First-principles data

NbMgSmCaO6 [Pc] by r2SCAN => cell volume per atom 12.0 Å3/atom
Mo2Ba3O9 [R-3c] by r2SCAN+rVV10 => cell volume per atom 14.4 Å3/atom
Zr5N2 [C2/c] by r2SCAN => cell volume per atom 17.3 Å3/atom
La3AlTe6 [Cmc21] by r2SCAN+rVV10 => cell volume per atom 35.8 Å3/atom
LiSb4Te7 [Cm], no spin by r2SCAN+rVV10 => cell volume per atom 30.9 Å3/atom
ZnBe2Se3 [Imm2] by r2SCAN+rVV10 => cell volume per atom 18.7 Å3/atom
IrFe8 [I4/mmm] by r2SCAN => cell volume per atom 12.2 Å3/atom
VSe5 [Cmcm] by r2SCAN+rVV10 => cell volume per atom 23.9 Å3/atom
V4Nb3TaO20 [Pm] by r2SCAN => cell volume per atom 16.5 Å3/atom
ThSbSe [P4/nmm] by rev-vdW-DF2 => cell volume per atom 26.6 Å3/atom
Sn2Sb2Se5 [Pnma] by HSE06 => cell volume per atom 28.6 Å3/atom
antiperovskite InNi3N by r2SCAN+rVV10 => cell volume per atom 11.2 Å3/atom